Computed values

clean (001)-oriented monoclinic HfO2 surface, C atom (bonded to H, 2 C and Co; one of 5 alike) of intact adsorbed CoCp(CO)2, coverage 0.95 × 10¹⁴ cm⁻² / HSE06 ΔSCF on r2SCAN+rVV10 geometries (remark: not checked against measurements; the surface is metastable, as it has a lower form; a bond of the surface opens; less sure, as electrons probably drifted into a level that the hole pulls down) / core-level C 1s binding-energy shift (relative to C bonded to H, 2 C and Co in gaseous CoCp(CO)2): -0.86 eV
low quartz (SiO2), complex formed by a C substitutional on Si and a Zr substitutional on Si, charge +1, spin 1/2, about C1 symmetry, nucleus: Zr with 4 O at 1.90 to 2.07 Å, part of the defect, 2.98 Å from the atom with the most spin / HSE06 (remark: the isotropic part is numerically unsure by about 3 MHz; the isotropic part lacks core polarization) / ⁹¹Zr isotropic hyperfine coupling constant: 0.80 MHz